DFT results

At the DFT (r2SCAN) level, monoclinic Fe5Co4Ge (iron cobalt germanide) (space group C2/m) shows a magnetization M of 2.06 μB per atom.
At the DFT (r2SCAN) level, hexagonal RbLiRuO4 (rubidium lithium ruthenium oxide) (space group P63) shows a magnetization M of 0.00 μB per atom.